Simulation summary

compound; space group; case; theory; result
CsPbBiF6; P-1; -; DFT-r2SCAN; "mass density 6.37 g cm⁻³; formation energy with respect to competing phases 34 meV/atom; cohesive energy per atom 3.89 eV per atom"
Hf₃GeO₇; #160; -; DFT-PBE; magnetic moment 0.00 μB per atom
ReO2; Fm-3m; -; DFT-PBE; "shear modulus 136 GPa; Young's modulus 356 GPa"
NiF4; Cmce; -; r2SCAN+U; average volume per atom 11.4 Å³/atom
(C₂NCl₃)₂(Cl₂); #12; -; r2SCAN+D4; average volume per atom 25.2 Å³/atom
MgMnVTe₃; #187; -; r2SCAN+rVV10; average volume per atom 24.3 Å³/atom
Li₇N₂Br; #166; -; r2SCAN+rVV10; theoretical Eg^dir 1.92 eV
Cd2CoFeO6; P21/c; share: 15; HSE06 with 15% exact exchange; HSE06 band gap with 15% exact exchange 0.36 eV
KNa₃Sr₂SnAs₄; #185; -; r2SCAN+rVV10; "mass density 3.66 g cm⁻³; cohesive energy per atom 3.01 eV per atom"
K₂Be₅C₃N₈; #25; compare: mixture; RPBE against the same mixture; RPBE energy relative to the mixture of competing phases -35 meV/atom
MgIn₂Te₄; #82; -; DFT-HSE06; theoretical Eg^dir 2.03 eV
PdSnF₈; #15; -; DFT-r2SCAN; E_f -1.97 eV per atom